DFT results

TiY<sub>2</sub>S<sub>5</sub> [Pnma] was studied in r2SCAN, where its average volume per atom equals 19.3 Å^3/atom.

CuMg30MnO32 [P4/mmm] was studied in r2SCAN+U, where its formation enthalpy equals -2.94 eV atom⁻¹.

C12H28Cl2CuN4O2 [P-1] was studied in r2SCAN+rVV10, where its average volume per atom equals 8.1 Å^3/atom.

Within r2SCAN+rVV10, C14H12F2MnO6 [P21/c] is found to have a b-axis hole effective mass of 12 m_e.